First-principles data

Calculations on N on O's site next to interstitial H in monoclinic ZrO2 (P21/c) (charge +2, on the O site with 3 Zr at 2.05 to 2.16 Å, atom: N with 1 H at 1.02 Å, 1 O at 1.48 Å and 2 Zr at 2.18 to 2.30 Å, part of the defect) with HSE06 ΔSCF on r²SCAN geometries (remark: such values missed their lab check) yield a N 1s core-level binding energy shift relative to substitutional N on the O site in charge state -1 of 4.58 eV. With DD-RSH-CAM, we obtain for interstitial manganese in ordered Ge0.25Si0.75 (#115) (ordered alloy) a minimum Mn–Si interatomic distance in charge state +2 of 2.51 Å, a minimum Mn–Si interatomic distance in charge state +1 of 2.50 Å and a minimum Mn–Si interatomic distance in charge state 0 of 2.49 Å. With transition-state theory on r²SCAN+rVV10, we obtain for the reaction HfCp(OMe)3 → C8H13HfO3* + H* (by C-H scission; HfCp(OMe)3 = (cyclopentadienyl)trimethoxohafnium) at a full inhibitor layer of bis(dimethylamino)dimethylsilane (bound by SiMe2(NMe2)2 → SiC4H12N* + C2H6N*; 1.3 per nm²), less one molecule per cell, on W (110), bare (at a gas pressure of 10 Pa, in a 1.48 nm² simulation cell) (remark: not checked against measurements; with estimated vibrations) a log10(net TOF / s⁻¹) at 150 °C, without competing reactions of 4.1, a log10(net TOF / s⁻¹) at 250 °C, without competing reactions of 4.1 and a log10(net TOF / s⁻¹) at 350 °C, without competing reactions of 4.1. Calculations on F-substituted rutile TiO2 (8-f.u. supercell, 4 F_O, 1 titanium vacancy) (lowest arrangement found, stress-free, space group C2/m, the ideal rutile cell's axes a ≤ b, single domain at 0 K and fixed strain) with r²SCAN+rVV10 with PBEsol's Born charges and ε∞ (remark: this method missed its lab check; undoped rutile TiO2 comes out much too soft) yield a mean static relative permittivity of 75.2, a static k-value in the a direction of 84.2, a static dielectric tensor component ε_bb of 84.2 and a zero-frequency relative permittivity for E ∥ c of 57.2. Calculations on water attack facilitated by H3PO4(aq) on the SiN_x model cluster Si(NHSiH3)2(NH2)-NH2 with rupture of the Si–N bond (3 extra explicit H2O, [etchant] = 1 M, associative pathway) with ωB97M-V/C-PCM//B3LYP-D4 (remark: this method missed its lab check) yield a Gibbs free energy of association of the separated reactants into the reactant complex at 25 °C of 9.8 kJ/mol, a relative Gibbs energy of TS1 (Si-O formation, 25 °C, separated reactants taken as zero) of 18.5 kJ/mol, a ΔG for forming the first intermediate, an adduct, from the separate reactants at 25 °C of -19.6 kJ/mol, a ΔG(TS2, 2 H transfers) vs. separated reactants at 25 °C of 6.2 kJ/mol, a Gibbs free energy of the second intermediate (adduct) relative to the separated reactants at 25 °C of -42.3 kJ/mol and a Gibbs free energy of TS3 (Si-O bond formation) relative to the separated reactants at 25 °C of -6.0 kJ/mol. With RPBE//rev-vdW-DF2, we obtain for atomic oxygen adsorbed as a layer on Al-terminated Al3Ta(110) (slab area 1.4 × 10⁻¹⁴ cm² per cell) (remark: not checked against measurements) an average formation energy per adsorbate with respect to O2 gas, 0.7 adsorbates/nm² of -3.47 eV. Calculations on a Zn atom (bonded to 3 O; to 4 O without the defect; 1.50 Å from the defect) at an O vacancy (charge 0; the missing O was bonded to 1 Ga and 3 Zn; nearest metals Zn at 1.5 Å, Ga at 1.7 Å, Zn at 1.8 Å, Zn at 2.5 Å and Ga at 3.3 Å) in Ga-Zn-O in the amorphous phase (Ga:Zn at. ratio 1:1) with r²SCAN (remark: not checked against measurements; a learned potential made the glass; with the core hole its sign may differ) yield a Zn 1s binding energy shift without final-state effects, relative to the Zn average in the defect-free film of 0.71 eV and a Zn 1s binding energy shift without final-state effects, relative to the same atom in the absence of the defect of 1.04 eV. Calculations on the gas-phase dissociative electron attachment e⁻ + TiCpF3 → TiCpF2⁻ + F with ωB97M-V//ωB97X-D3(BJ) (remark: not checked against measurements; a ground state's spin is unsure) yield a thermodynamic threshold (T = 0 K) of 4.57 eV.